reaction Ir(cod)(Cp)* → Ir(cod)* + (Cp)* on Ir(111) precovered with 1.2 (Cp) per nm², 1.61 nm² cell, cod: 1,5-cyclooctadiene; harmonic transition-state theory on optB88-vdW//rev-vdW-DF2 (remark: the same calculation in rev-vdW-DF2 missed its lab check on clean surfaces' barriers; DFT didn't follow the whole path; may be too fast, as any rise to the separated fragments isn't counted); log10 of the forward rate constant in s⁻¹ (200 °C) 0.9; log10 of the forward rate constant in s⁻¹ (300 °C) 2.9; log10 of the forward rate constant in s⁻¹ (400 °C) 4.3
reaction SiH(CH3)3* → SiH(CH3)2* + CH3* on Ru(0001) precovered with 3.1 Me-amd per nm², 1.59 nm² cell, Me-amd: N,N'-dimethylacetamidinate; harmonic transition-state theory on optB88-vdW//rev-vdW-DF2 (remark: the same calculation in rev-vdW-DF2 missed its lab check on clean surfaces' barriers; the barrier may be too high, as the path starts above the reactants' lowest state; the barrier may be too low, as DFT didn't follow the whole path; may be too fast, as any rise to the separated fragments isn't counted); log10 of the forward rate constant in s⁻¹ (200 °C) -13.5; log10 of the forward rate constant in s⁻¹ (300 °C) -9.0; log10 of the forward rate constant in s⁻¹ (400 °C) -5.8; log10 of the reaction probability per collision from the gas (300 °C, if the layer doesn't block it) -20.3
reaction Al(CH3)3* → Al(CH3)2* + CH3* on Mo(110) precovered with 2.3 acac per nm², 1.75 nm² cell, acac: acetylacetonate; harmonic transition-state theory on optB88-vdW//rev-vdW-DF2 (remark: the same calculation in rev-vdW-DF2 missed its lab check on clean surfaces' barriers; the layer has a lower arrangement that the search missed; may be too fast, as any rise to the separated fragments isn't counted); log10 of the forward rate constant in s⁻¹ (200 °C) 12.3; log10 of the forward rate constant in s⁻¹ (300 °C) 12.5; log10 of the forward rate constant in s⁻¹ (400 °C) 12.6; log10 of the reaction probability per collision from the gas (300 °C, if the layer doesn't block it) -0.1
decomposition of surface-bound Rh(cyclo-C(CH2)CHCHCHCH) to adsorbed Rh and adsorbed cyclo-C(CH2)CHCHCHCH on rhodium (111); harmonic transition-state theory on r2SCAN+rVV10//rev-vdW-DF2 (remark: the same calculation in rev-vdW-DF2 missed its lab check on barriers; an adsorbate's ring lies on the surface, and has nearly left its metal; the saddle has no imaginary mode on a rigid slab; the slab's lower magnetic state isn't used); log10 of the forward rate constant in s⁻¹ (200 °C) 8.6; log10 of the forward rate constant in s⁻¹ (300 °C) 9.3; log10 of the forward rate constant in s⁻¹ (400 °C) 9.9